First-principles data

Crystal; Symmetry; System; Functional; Remark; Result; experiment
Hf2Pd9Bi; P4/mmm; neutral Hf-on-Pd antisite (site 2 of 4), 24-atom cell, from the pure elements; PBEsol; -; energy of formation 2.3 eV; -
Ti₂WMoS₈; #44; neutral H interstitial defect, 24-site supercell; optB88-vdW; doubtful: the average over energy may be far from the value at the Fermi level itself, and can even change the other way; electronic density of states near the Fermi level (within about 0.4 eV) 0.275 states/eV per atom; -
cubic titanium trialuminide; -; -; WC; -; electronic density of states near the Fermi level (within about 0.4 eV) 0.557 states/eV per atom; -
BiSb₂GaSe₆; -; atomically thin sheet; HSEsol; doubtful; IP 5.7 eV; -
MgPdAuZn; #216; (110) surface, 13.3 Å thick; rMS-RPBEl; -; electronic density of states near the Fermi level (within about 0.2 eV) 0.394 states/eV per atom; -
Y₄RuCu₂Zn; #166; Fe replacing Cu, substitution level 1/8; r2SCAN; -; ΔE_sub 1.5 eV; -
anti-B-sesquioxide-type Mg3N2; C2/m; -; r2SCAN; -; ΔHf -0.8 eV atom⁻¹; Mg3N2 (Ia-3): formation enthalpy -461.8 kJ/mol (298 K)
Bi₃SbGe₂O₁₀; #1; -; GW (G₀W₀@r2SCAN); -; theoretical bandgap 3.8 eV; -
Ta2Nb7; C2/m; -; PBEsol; -; electronic density of states near the Fermi level (within about 0.4 eV) 1.377 states/eV per atom; -
Y₃Ir₂NiAl₃; #189; (101̄0) surface, 6.0 Å thick; PBEsol; -; E_vac − EF 3.2 eV; -
ThAsS; #129; (101) surface, 3.6 Å thick; r2SCAN+D4; -; surface energy 1.1 J/m2; -
YAgTe₂O₈; #82; Se replacing Te (site 1 of 2), substitution level 1/8; HSE06; -; "theoretical largest gap near EF 2.443 eV; theoretical HOMO-LUMO gap 2.443 eV"; -
Ba₂VO₄; #139; (001) surface, 19.9 Å thick; MS0; -; E_vac − E_CBM 0.6 eV; -
GaB₂NAs₂; #156; neutral B-on-Ga antisite, 54-site supercell; r2SCAN; -; "average outward breathing displacement of the defect's nearest neighbours -0.286 Å; maximum host-atom displacement Δr_max 0.288 Å"; -
CoNi₅; #187; -; PBEsol; without LO-TO splitting; top zone-centre optical mode 312 cm^-1; -
WMo3Se4Te4; Cm; sheet, 1 layer; r2SCAN+D3(BJ); doubtful; IP 5.7 eV; -
Ni5Ge3; P63/mcm; neutral Ni interstitial, 32-atom cell; MS-B86bl; -; electronic density of states near the Fermi level (within about 0.4 eV) 0.446 states/eV per atom; -
Mg₃Y₃Au₂Ga; #189; neutral vacant Y site, 27-site supercell; r2SCAN; -; electronic density of states near the Fermi level (within about 0.4 eV) 0.637 states/eV per atom; -
W₂Mo₇Pt₃; #6; Ta replacing W (site 2 of 2), substitution level 1/4; r2SCAN; -; ΔE_sub -0.6 eV; -
Ag2Cu2Al; P3m1; neutral Ag vacancy (next to 6 Ag and 6 Cu), 40-atom cell, from the pure elements; SevenNet-0 (machine-learned potential); -; energy of formation 0.8 eV; -
Ni4CuSn; C2/m; -; r2SCAN; -; ΔHf 0.0 eV atom⁻¹; -
V3Te; Pm-3n; Se substituting for Te, 1 in 8; PBEsol; -; ΔE_sub -0.3 eV; -
SnC5Si2; I-4; -; revTPSS; doubtful: it includes the strain energy of another functional's geometry; ΔHf 0.4 eV atom⁻¹; -
V₁₂AlGaN₂; #148; -; r2SCAN; -; ΔHf -0.4 eV atom⁻¹; -
BaCaIrGa; #160; neutral Ca-on-Ba antisite, 28-site supercell; r2SCAN; -; "average outward breathing displacement of the defect's nearest neighbours 0.018 Å; maximum host-atom displacement Δr_max 0.077 Å"; -
YTi2Al4; I4/mmm; -; PBEsol; -; compression modulus 100 GPa; -
MoSTe; P-6m2; neutral S vacancy, 54-atom cell; r2SCANh; doubtful: the moment doesn't fit the electron count, so bands are partly filled on this k-mesh; "theoretical largest gap near EF 0.502 eV; theoretical HOMO-LUMO gap 0.000 eV; net μ_spin per cell 2.5 μB; largest single-site spin moment (m_max) 0.912 μB"; -
K₂Li₂PbO₄; #12; neutral vacant K site, 27-site supercell; HLE17; -; "net μ_spin per cell 1 μB; largest single-site spin moment (m_max) 0.573 μB"; -
B3P2As; P3m1; -; DSH; -; "theoretical largest gap near EF 1.788 eV; theoretical HOMO-LUMO gap 1.788 eV"; -
Y10In3Te3; P-62m; Br substituting for Te, 1 in 6; TASK; -; electronic density of states near the Fermi level (within about 0.4 eV) 0.580 states/eV per atom; -
MgPd2Cu; Fm-3m; (110) surface, 6.4 Å film; LDA; -; electronic density of states near the Fermi level (within about 0.2 eV) 0.304 states/eV per atom; -
Ca₂CdAsBi; #36; (110) surface, 8.6 Å thick; HSE06; -; theoretical bandgap 0.8 eV; -